| formula | system | theory | closest-contact distance r_min from adsorbate Cl to surface Cl [Å] | adsorbate net charge from Bader analysis [e] |
|---|---|---|---|---|
| β-Si3N4(0001) terminated with 6.0 Cl/nm² and 6.0 NH/nm² | MoCl5 adsorbed, surface cell area 1.50 nm² | r2SCAN+rVV10 | 3.55 | 0.00 |